## tetragonal CdSnO$_2$ (P4mm)
PBE0@PBE results
calculated band gap: 1.7 eV

## tetragonal W$_2$CoCu (P4/mmm)
SevenNet-0 (machine-learned potential) results
volume: 14 Å^3/atom

## Li3Ti2Ir3B (R3m)
PBEsol results
net magnetic moment μ: 0.0 μ_B/atom

## orthorhombic LuTaO$_4$ (Cmmm)
SevenNet-0 (machine-learned potential) results
G$_{VRH}$: 79.22 GPa
E$_{Hill}$: 206.8 GPa
Poisson's ratio (Voigt–Reuss–Hill average): 0.305
longitudinal wave velocity of the polycrystalline aggregate: 5.623 km/s
S-wave velocity of the polycrystalline material: 2.979 km/s
elastic Debye temperature θ$_D$: 421.4 K

## SnS (Cmce)
HSE06@PBE results
calculated band gap: 1.1 eV
measured: SnS (α, herzenbergite): band gap = 1.1 eV (bulk)

## trigonal Al$_3$NP$_2$ (P3m1)
PBEsol results
frequency of the lowest Γ-point optical mode (negative values denote imaginary frequencies): 86.39 cm⁻¹

## tetragonal CsHg$_4$As$_3$ (P4/mmm)
PBE results
ΔE$_f$: 0.0 eV/atom

## orthorhombic CuFeSeTe (Pmm2), -1.6% (001) biaxial strain
rev-vdW-DF2 results
remark: doubtful
density of states N(E) averaged over approximately E$_F$ ± 0.4 eV: 0.442 states/eV per atom